| Compound | Theory | Result |
|---|---|---|
| Pt/Ni₁/Co₃/Pt₁/Zn₁ multilayer under −2.5% strain | spin-polarised PBEsol | Φ 4.58 eV |
| osmium with successive overlayers of Co₂, Re₁ and Ag₁ (strain −0.5%) | Quantum ESPRESSO (ultrasoft) | Φ 4.86 eV; capping-layer work of separation W_sep 6.22 J m-2 |
| Au(100)\|MgO\|MgO\|MnO at −2% strain | Our DFT code (PBE) | Φ 3.50 eV; ΔE_ord -52.4 meV; film stress × thickness -3.80 N/m; interface separation work (W_sep) 1.50 J m-2 |
| Ag(100)\|NiO\|NiO\|NiO at +0.6% strain | VASP (PBE+U) | Φ 3.54 eV; ΔE_ord 59.1 meV; interface separation work (W_sep) 0.469 J m-2 |